Within HSE06, ordered Si$_{0.5}$Ge$_{0.5}$ [P$\bar{6}$m2] (+1% uniaxial strain along [11-20]) is found to have a calculated smallest valence-to-conduction band gap at the same k-point of 1.011 eV.